{"formula": "CoPd3Cu2Sn6", "sg": "P-3m1", "case": "-1% uniaxial strain along [0001]", "xc": "GGA-PBEsol", "a-axis length [Å]": 4.064, "c lattice constant [Å]": 15.61, "calculated density [g/cc]": 9.056, "mean distance to the closest neighbouring atom [Å]": 2.603, "distance from cobalt to the closest atom in its first coordination shell [Å]": 2.446, "longest Co bond length in the first coordination shell [Å]": 2.599}